formula & space group & case & method & remark & energy of formation [eV] \\
\hline
Ta3AlB8 & P6/mmm & neutral O interstitial, 48-atom cell, from the pure elements & HSE06 & doubtful: it includes the strain energy of another functional's geometry & -0.44 \\
CaAgCu4 & F-43m, no. 216 & neutral V_{Cu}, 24-atom supercell, elemental reference states & HSE06 & doubtful: it includes the strain energy of another functional's geometry & 0.73 \\
Hf6Al2N & Fm-3m, no. 225 & neutral H_{i}, 36-atom supercell, elemental reference states & r²SCAN+SOC & doubtful: it includes the strain energy of another functional's geometry & -0.47 \\
NiZnAs & P4/nmm, no. 129 & neutral Zn_{Ni}, 24-atom supercell, elemental reference states & HSE06 & doubtful: it includes the strain energy of another functional's geometry & 0.96 \\
YTi2Pd9 & P4/mmm & neutral Ti-on-Pd antisite (site 2 of 4), 24-atom cell, from the pure elements & SevenNet-0 (machine-learned potential) & - & 0.23 \\
ordered TiCoCuGa0.5Al0.5 & P-4m2, no. 115 & neutral Ga_{Cu}, 32-atom supercell, elemental reference states & r²SCAN & - & 0.02 \\
ordered GaP0.625As0.375 & P3m1, no. 156 & neutral P_{Ga} (site 3 of 8), 48-atom supercell, elemental reference states & r²SCAN & - & 2.89 \\
ScNi2P2 & P-3m1, no. 164 & neutral Ni_{P}, 30-atom supercell, elemental reference states & r²SCAN & - & 3.12 \\